Computed values

Crystal, Case, Functional, Remark, Result
bare (111)-oriented copper surface, "ordered monolayer of the phosphonic acid C6H6F9O3P (R-PO(OH)2 → RPO3H* + ½ H2, R = 1H,1H,2H,2H-perfluorohexyl), packing density 3.04 molecules/nm², 1 per supercell", BEEF-vdW on rev-vdW-DF2 geometries, not checked against measurements, energy change per molecule on reaction of the gas with the uncoated surface (negative if energy is released) -1.36 eV; work function Φ of the uncoated substrate 4.97 eV
bare (0001)-oriented ruthenium surface, "ordered monolayer of the carboxylic acid C9H18O2 (R-COOH → RCOO* + ½ H2, R = octyl), packing density 5.29 molecules/nm², 1 per supercell", optB88-vdW on rev-vdW-DF2 geometries, not checked against measurements, energy change per molecule on reaction of the gas with the uncoated surface (negative if energy is released) -2.23 eV
adsorbate-free anatase TiO2(101), "ordered monolayer of the alcohol C18H38O (R-OH → RO* + H*, R = octadecyl, H* on a surface anion), packing density 5.17 molecules/nm², 2 per supercell", BEEF-vdW on rev-vdW-DF2 geometries, "not checked against measurements; protons moved, so the layer isn't quite the equation's product", energy change per molecule on reaction of the gas with the uncoated surface (negative if energy is released) -1.74 eV
bare (110)-oriented molybdenum surface, "ordered monolayer of the phosphonic acid C4H11O3P (R-PO(OH)2 → RPO3H* + ½ H2, R = butyl), packing density 4.77 molecules/nm², 1 per supercell", rev-vdW-DF2, not checked against measurements, energy change per molecule on reaction of the gas with the uncoated surface (negative if energy is released) -3.10 eV; monolayer formation energy per unit area from the uncoated surface and the gas (negative if favourable) -14.8 eV/nm²; work function Φ of the uncoated substrate 4.83 eV
OH-terminated α-Al2O3(0001) with a bridging OH density of 15.3 nm⁻², "ordered monolayer of the silanetriol C2H8O3Si (O-H* + R-Si(OH)3 → O-Si(OH)2R* + H2O, R = ethyl), packing density 5.11 molecules/nm², 1 per supercell", optB88-vdW on rev-vdW-DF2 geometries, not checked against measurements; the silanes aren't cross-linked, energy change per molecule on reaction of the gas with the uncoated surface (negative if energy is released) -0.24 eV
bare m-HfO2(001) surface, "ordered monolayer of the thiol C10H5F17S (R-SH → RS* + H*, R = 1H,1H,2H,2H-perfluorodecyl, H* on a surface anion), packing density 3.79 molecules/nm², 1 per supercell", rev-vdW-DF2, not checked against measurements, energy change per molecule on reaction of the gas with the uncoated surface (negative if energy is released) -2.18 eV; monolayer formation energy per unit area from the uncoated surface and the gas (negative if favourable) -8.3 eV/nm²